First-principles data

At the vdW-DF-cx level, CoVSi (Pnma) (+1.8% shear, axes [100] and [010]) shows a calculated band-gap energy of 0.00 eV.